Formula & Case & Functional & Ionization energy [eV] \\
\hline
S1 Sb2 Se2 & 2D form, two layers, turned 180°, Se over S & HSE03 & 5.47 \\